DFT results

At the DFT (r2SCAN) level, AlSb (F-43m, #216) ((110) biaxial strain, ε = +0.8%) shows a strain-induced change in total energy of 1.380 meV/atom and a mean in-plane stress σ∥ (positive = tensile) of 0.924 GPa.

At the DFT-PBEsol level, Zn2STe (P-4m2, #115) (uniaxial strain ε = +1.6% along [001]) shows a strain-induced change in total energy of 0.727 meV/atom and a σ_uniaxial (tensile > 0) of 0.801 GPa.

At the DFT (r2SCAN) level, KSrRhF6 (P312, #149) (biaxially strained by +1.5% in the (11-20) plane, cell otherwise fixed) shows a strain-induced change in total energy of 2.622 meV/atom and a mean in-plane stress σ∥ (positive = tensile) of 1.635 GPa.

According to PET-OMAD-S (machine-learned potential), Mg3Zn2O5 (R-3m, #166) (biaxially strained by +1.6% in the (0001) plane, cell otherwise fixed) has a strain-induced change in total energy of 5.983 meV/atom and a mean in-plane stress σ∥ (positive = tensile) of 5.939 GPa.